BaF<sub>12</sub>Rb<sub>2</sub>V<sub>3</sub> in C2/m by hybrid DFT (HSE06) -> computed bandgap E<sub>g</sub> for a single spin orientation 7.93 eV
Ra<sub>2</sub>MnCmO<sub>6</sub> in Fm-3m by hybrid DFT (HSE06) -> computed bandgap E<sub>g</sub> for a single spin orientation 4.76 eV
AgBr<sub>4</sub>Mn in C2/m by hybrid DFT (HSE06) -> computed bandgap E<sub>g</sub> for a single spin orientation 4.48 eV
Cl<sub>8</sub>HgKMn<sub>2</sub> in P-1 by hybrid DFT (HSE06) -> computed bandgap E<sub>g</sub> for a single spin orientation 3.72 eV